Simulation summary

1. tetragonal Sc5Co4Ga in P4/mmm: SevenNet-l3i5 (machine-learned potential) isotropic shear modulus μ (Hill approximation) 26.00 GPa, E_VRH 71.98 GPa, elastic modulus C11 158.7 GPa, elastic modulus C12 81.36 GPa, elastic modulus C13 82.22 GPa, elastic modulus C33 129.1 GPa